Calculated properties

Crystal  System  Functional  Remark  Result
α-cristobalite SiO2(101) with 4.9 single silanols per nm²  reaction O-SnBr3* + H2O → O-SnBr2(OH)* + HBr (co-reactant's ligand exchange; following O-H* + SnBr4 → O-SnBr3* + HBr; the grafted Sn is bonded to one O of the surface), 1.63 nm² cell  transition-state theory on r²SCAN+rVV10  this method missed its lab check on barriers; the products lie above the transition state  log_10 k(400 °C) for barrier crossing by the adsorbed reactant (k in s⁻¹) 4.5
amorphous Si3N4 with 4.3 NH2 and 4.3 NH per nm²  etch step (*N)3Si(NH2) + HF(g) + HF(g) → (*N)3SiF + HF(g) + NH3(g) (HF replacing NH2, with a second HF as the proton's relay), at the Si that starts bonded to N at 1.72, N at 1.75, N at 1.77 and N at 1.77 Å, whose 1.72 Å bond breaks, 1.16 nm² cell  transition-state theory on rev-vdW-DF2//r²SCAN+rVV10  r2SCAN+rVV10 missed its lab check on barriers; a higher saddle may lie on the way; a proton is already shared or passed in the adsorbed state; its edge-sharing tetrahedra may be unusually reactive; one patch of a glass that a learned potential made; one site of one small amorphous model; the saddle covers only a later part of the step; the surface is metastable, as it has a lower form  log10 of the forward rate constant (s⁻¹) at 25 °C, starting from the adsorbed reactant -6.4; log10 of the forward rate constant (s⁻¹) at 250 °C, starting from the adsorbed reactant 2.2; log10 of the forward rate constant (s⁻¹) at 600 °C, starting from the adsorbed reactant 6.8
hydroxylated monoclinic-phase HfO2(-111) slab with 2.3 on-top OH, 2.3 bridging OH and 2.3 H2O per nm²  reaction O-H* + ZrCp(NMe2)3 → O-Zr(C5H5)(NMe2)2* + HNMe2 (first ligand exchange), 1.31 nm² surface cell  transition-state theory on rev-vdW-DF2//r²SCAN+rVV10  r2SCAN+rVV10 missed its lab check on barriers  base-10 logarithm of the rate constant (s⁻¹) at 100 °C, with the adsorbed state as the initial state 10.4; base-10 logarithm of the rate constant (s⁻¹) at 200 °C, with the adsorbed state as the initial state 11.0; base-10 logarithm of the rate constant (s⁻¹) at 300 °C, with the adsorbed state as the initial state 11.4; base-10 logarithm of the rate constant (s⁻¹) at 400 °C, with the adsorbed state as the initial state 11.6
hydroxylated wurtzite ZnO(0001) surface with a bridging OH density of 5.6 nm⁻²  reaction O-H* + InMe2(dmp) → O-InMe(dmp)* + CH4 (first ligand exchange; dmp = 3-dimethylaminopropyl), 1.08 nm² surface cell  transition-state theory on HSE06-D3(BJ)//r²SCAN+rVV10  r2SCAN+rVV10 missed its lab check on barriers; the polar slab has an unscreened field  lg(k/s⁻¹), intermediate → TS, at 100 °C 0.3; lg(k/s⁻¹), intermediate → TS, at 200 °C 2.9; lg(k/s⁻¹), intermediate → TS, at 300 °C 4.7; lg(k/s⁻¹), intermediate → TS, at 400 °C 5.9
Si(110) surface with each topmost Si atom bonded to one H atom  etch step (*Si)(*SiH)2SiF + HF(g) + NH3(g) → (*SiH)2SiF2 + *SiH + NH3(g) (HF breaking the Si-Si back bond, with NH3 as the proton's relay), 1.25 nm² surface cell  transition-state theory on r²SCAN+rVV10  this method missed its lab check on barriers; the saddle may be that of another motion  log10 of the forward rate constant (s⁻¹) at 25 °C, starting from the adsorbed reactant -9.5; log10 of the forward rate constant (s⁻¹) at 250 °C, starting from the adsorbed reactant -0.8; log10 of the forward rate constant (s⁻¹) at 600 °C, starting from the adsorbed reactant 3.7
GaN(0001), with three Cl for every four top Ga atoms  ligand transfer Cl* + Zn(C2H5)2 → C2H5* + ZnCl(C2H5), which hands C2H5 to a top Ga atom (originally bonded to 3 N and 2 Cl), 1.05 nm² cell  transition-state theory on HSE06-D3(BJ)//r²SCAN+rVV10  r2SCAN+rVV10 missed its lab check on barriers; the polar slab has an unscreened field  log10 of the barrier-crossing rate constant in s⁻¹ from the initial state, 150 °C 0.8; log10 of the barrier-crossing rate constant in s⁻¹ from the initial state, 250 °C 2.7; log10 of the barrier-crossing rate constant in s⁻¹ from the initial state, 350 °C 4.0
β phase of the clean GaAs(001)-c(4×4) surface  reaction Te(C2H5)2(g) → TeC2H5* + C2H5* (dissociative adsorption) at the two atoms of one dimer (bare As and bare As), middle dimer in its block, cell area 1.28 nm²  transition-state theory on HSE06-D3(BJ)//r²SCAN+rVV10  r2SCAN+rVV10 missed its lab check on barriers  base-10 logarithm of the rate constant (s⁻¹) at 400 °C, with the adsorbed state as the initial state 1.0; base-10 logarithm of the rate constant (s⁻¹) at 550 °C, with the adsorbed state as the initial state 3.7; base-10 logarithm of the rate constant (s⁻¹) at 700 °C, with the adsorbed state as the initial state 5.5
AlAs (110) surface, otherwise clean  reaction PHC(CH3)3* → PH* + H* + CH2C(CH3)2(g) (β-hydride elimination; the group's β H atom goes to a surface As atom that is bonded to its site) at two bonded surface atoms (Al-PHC(CH3)3 and As-H), 1.36 nm² surface cell  transition-state theory on rev-vdW-DF2//r²SCAN+rVV10  not checked against measurements; a lower path may exist  log10(k/s⁻¹) at 400 °C -7.1; log10(k/s⁻¹) at 550 °C -3.2; log10(k/s⁻¹) at 700 °C -0.5
hydroxylated α-Al2O3(0001), with 15.3 bridging OH per nm²  reaction O-H* + VOCl3 → O-VOCl2* + HCl (first ligand exchange), 1.37 nm² cell  transition-state theory on r²SCAN+rVV10  this method missed its lab check on barriers; a higher saddle may lie on the way; the products lie above the transition state; the saddle covers only a later part of the step  log10 of the rate coefficient in s⁻¹ for crossing the barrier from the path's starting point at 100 °C 9.8; log10 of the rate coefficient in s⁻¹ for crossing the barrier from the path's starting point at 200 °C 10.4; log10 of the rate coefficient in s⁻¹ for crossing the barrier from the path's starting point at 300 °C 10.9; log10 of the rate coefficient in s⁻¹ for crossing the barrier from the path's starting point at 400 °C 11.2
unpassivated Ge(111)-2×2 surface with germanium adatoms  reaction Si3H8(g) → Si3H7* + H* (dissociative adsorption; Si3H7 goes to the Ge rest atom and H to the Ge adatom) at an adatom and the nearest rest atom (bare Ge and bare Ge), 1.66 nm² surface cell  transition-state theory on r²SCAN+rVV10  this method missed its lab check on barriers  base-10 logarithm of the rate constant (s⁻¹) at 300 °C, with the adsorbed state as the initial state 6.1; base-10 logarithm of the rate constant (s⁻¹) at 400 °C, with the adsorbed state as the initial state 6.7; base-10 logarithm of the rate constant (s⁻¹) at 500 °C, with the adsorbed state as the initial state 7.2